Calculated properties

Ge2InSbTe5 (P3m1), neutral Sb vacancy, 36-atom cell; DFT (r2SCAN) (remark: doubtful); DOS near EF (about ±0.4 eV) 0.276 states/eV per atom
ordered Rb0.5Na0.5HO (Pm, #6); HSE06@PBE; computed largest energy gap near the Fermi level 4.234 eV; computed energy gap between occupied and unoccupied states 4.234 eV